Calculations on B2 ZrRh with PET-OMat-S (machine-learned potential) yield a C11 of 110.8 GPa, a C12 of 182.7 GPa and a C44 of 38.81 GPa.